Computed values

Compound & Space group & Case & Theory & Remark & Result \\
\hline
ordered ZrW$_{0.5}$Mo$_{0.5}$N$_2$ & #8 & +1% equibiaxial strain in (001), other strain components zero & r²SCAN & - & D(E) averaged from about 0.2 eV below to about 0.2 eV above E$_F$ 0.286 states/eV per atom; E(ε) − E(0) 4.827 meV per atom; average in-plane stress (tensile positive) 7.112 GPa \\
La2NP & R-3m & -3% biaxial strain in the (0001) plane & vdW-DF2 & doubtful & D(E) averaged from about 0.2 eV below to about 0.2 eV above E$_F$ 0.111 states/eV per atom \\